Computed values

formula	case	method	remark	result
otherwise H-covered AlN(0001)-2×2 with N adatoms	reaction C2H5* + H* → C2H6(g) (recombinative desorption) at an adatom and the nearest rest atom (N-C2H5 and Al-H), 1.00 nm² cell	r2SCAN+rVV10	-	Bader charge on the reacting Al atom in the transition state 2.45 e; Bader charge on the reacting N atom in the transition state -1.83 e; Bader charge on the reacting H atom in the transition state -0.69 e; Bader charge on the reacting C atom in the transition state -0.05 e
fluorinated α-Al2O3(0001), with 10.2 F per nm²	ligand transfer F* + Si(CH3)3(NMe2) → NMe2* + SiF(CH3)3, which hands NMe2 to a top Al atom (originally bonded to 2 O and 2 F), 1.37 nm² cell	r2SCAN+rVV10	the starting site has a lower form	Bader charge on the reacting Al atom in the transition state 2.58 e; Bader charge on the reacting F atom in the transition state -0.92 e; Bader charge on the reacting Si atom in the transition state 2.97 e; Bader charge on the reacting N atom in the transition state -1.46 e
(101)-oriented alpha-cristobalite SiO<sub>2</sub> with a silanol number of 4.9 OH/nm2 (all single silanols)	reaction O-H* + AlH3(NEtMe2) → O-AlH2(NEtMe2)* + H2 (first ligand exchange), calculated in a cell of 1.63 square nanometers	r2SCAN+rVV10	charges from the smooth valence density	net Bader charge of the reacting Al at the TS 2.26 e